With DFT (r2SCAN), we obtain for Sr2PtZn3Ga4 in P-4m2 a formation energy from the elements of -0.51 eV/atom.
Calculations on CaCe₂Se₄ in I4̄2d, #122 with r²SCAN+rVV10 yield a volume of 25.6 Å3/atom.
Calculations on KPuSn2F8 in P-1 with r²SCAN+U yield a formation energy from the elements of -3.08 eV/atom.
Calculations on Y2Pd4Ga3 in Cmce with DFT (r2SCAN) yield a volume of 17.8 Å3/atom.
Calculations on Mn₂FeGa in Fm3̄m, #225 with DFT (r2SCAN) yield a reflectivity at 450 nm of 46 %, a reflectivity at 550 nm of 51 %, a reflectivity at 633 nm of 53 % and a reflectivity at 650 nm of 54 %.
Calculations on Ag2Au2Zn7 in Imm2 with DFT (r2SCAN) yield a free-carrier plasma energy without interband screening of 6.76 eV, a smallest principal Drude plasma energy ħω_p of 6.17 eV, a lowest bulk plasmon energy of 10.75 eV, a plasmonic figure of merit −ε′/ε″ at 633 nm of 0.53, a solar absorptance of an opaque sample of 26 % and a luminous transmittance T_lum for a 10 nm thin film of 17 %.
Calculations on Mo₄MnSiB₂ in I4/mcm, #140 with DFT (r2SCAN) yield a D(EF) of 0.53 per eV per atom.
Calculations on ordered RbCuSe₀.₅S₀.₅ in Amm2, #38 with r²SCAN+rVV10 shifted to the HSE06 gap yield a computed absorption onset relative to the band gap of 0.02 eV, a direct optical absorption onset E_onset at 10 μm⁻¹ of 2.81 eV, a direct absorption coefficient at 589 nm of 0.00 per μm and an ideal PCE at 0.5 μm absorber thickness (direct transitions only) of 9.6 %.